Simulation summary

MgZn7O8 (space group R3m), -1.5% biaxial strain in the (10-10) plane by rigid-ion Morse (force field) → energy relative to the unstrained cell 2.894 meV/atom, mean in-plane stress, positive in tension -2.624 GPa
cubic PtSiV6 (space group Pm-3, No. 200), biaxial ε_∥ = -1.5%, (001) plane by PET-OMat-S (machine-learned potential) → energy relative to the unstrained cell 7.869 meV/atom, mean in-plane stress, positive in tension -6.415 GPa
monoclinic LiNbO3 (space group C2/m, No. 12), biaxial ε_∥ = -0.75%, (010) plane by CHGNet 0.3.0+D3(BJ) (machine-learned potential) → energy relative to the unstrained cell 0.274 meV/atom, mean in-plane stress, positive in tension -0.554 GPa
rhombohedral AlMgO4Sc (space group R3m, No. 160), biaxial ε_∥ = +0.5%, (0001) plane by DFT-PBE → energy relative to the unstrained cell 0.425 meV/atom, mean in-plane stress, positive in tension 1.422 GPa